DFT results

Q: What does rev-vdW-DF2 give for ReSSe in R3m, rhombohedral?
A: The unit cell dimension a is 3.154 Å, the c-axis lattice parameter is 19.53 Å, the D_calc is 8.803 g/cc and the mean nearest-neighbour distance is 2.448 Å.

Task: estimate the GGA-PBEsol result for CoPd2 in Cmcm (spins parallel).
Answer: unit cell dimension a 3.744 Å, b-axis lattice constant 11.30 Å, c-axis lattice parameter 3.797 Å, D_calc 11.23 g/cc and mean nearest-neighbour distance 2.607 Å

Task: estimate the HSE06+D3 result for TiSn3SSe7 in P3m1 (-0.75% biaxial strain in the (0001) plane).
Answer: unit cell dimension a 3.702 Å, c-axis lattice parameter 25.22 Å, D_calc 5.484 g/cc, mean nearest-neighbour distance 2.631 Å, shortest bond length from Se to its first coordination sphere 2.579 Å and maximum distance from Se to its first-shell neighbors 2.670 Å

Q: What does r²SCAN give for RuNiCu5Al in Pmm2, orthorhombic?
A: The unit cell dimension a is 4.164 Å, the b-axis lattice constant is 5.161 Å, the c-axis lattice parameter is 4.446 Å, the D_calc is 8.767 g/cc and the mean nearest-neighbour distance is 2.505 Å.